Formula & Symmetry & System & Method & Result \\
\hline
VW8 & I4/mmm, tetragonal & - & r²SCAN & density of states within about 0.2 eV of the Fermi level 0.368 states/eV per atom \\
Pd5Ag & C2/m & -2% biaxial strain in the (001) plane & GGA-PBEsol & density of states within about 0.2 eV of the Fermi level 1.630 states/eV per atom; energy relative to the unstrained cell 12.41 meV/atom; mean in-plane stress, positive in tension -7.209 GPa \\
TiPt3Al5 & Imm2, orthorhombic & - & r²SCAN & density of states within about 0.2 eV of the Fermi level 0.547 states/eV per atom \\
V4CrMn & P4/mmm, tetragonal & +1.2% (100) biaxial strain & r²SCAN & density of states within about 0.2 eV of the Fermi level 0.822 states/eV per atom; mean in-plane stress, positive in tension 5.130 GPa \\